Calculated properties

aqueous GaCl2(H2O)-NHGa(OH)2(H2O) (before any attack on the bond shown by the dash) was studied in ωB97M-V/SMD//B3LYP-D4, where its Ga-N Wiberg bond order (bond to the leaving group) equals 0.54, its intrinsic atomic orbital charge on the central Ga equals 1.06 e, its intrinsic atomic orbital charge on the leaving N equals -0.95 e, its HOMO energy equals -10.791 eV and its LUMO energy (may be a diffuse state) equals 0.265 eV.